orthorhombic LiRbIBr (Cmcm, #63) was studied in r²SCAN, where its magnetic moment per atom equals 0.00 μB/atom.
Within r²SCAN+rVV10, orthorhombic rubidium sodium niobium oxide RbNa₂Nb₃O₉ (Amm2, #38) is found to have a magnetic moment per atom of 0.00 μB/atom.